Simulation summary

1. VSnS4 (P2/c), neutral S-on-Sn antisite, 24-atom cell, from the pure elements: SevenNet-0 (machine-learned potential) (remark: doubtful: it includes the strain energy of another functional's geometry) formation energy E_f 2.5 eV
2. Ca6Mg5Al (C2/m), neutral calcium vacancy (VCa) (next to 1 Al, 6 Ca and 7 Mg), pure-element reservoirs, 24-atom supercell: r²SCAN formation energy E_f 1.0 eV
3. HfTi2VN4 (P4mm), neutral nitrogen vacancy (Vac_N) (next to 4 Hf, 1 Ti and 1 V), pure-element reservoirs, 32-atom supercell: r²SCAN (remark: doubtful: the cells may be in different spin or electronic states, so their differences needn't come from the stated change) formation energy E_f 3.4 eV
4. Zr4SnS8 (R-3m), neutral interstitial zirconium (Zr_i), pure-element reservoirs, 26-atom supercell: DFT-LDA (remark: doubtful: it includes the strain energy of another functional's geometry) formation energy E_f -1.4 eV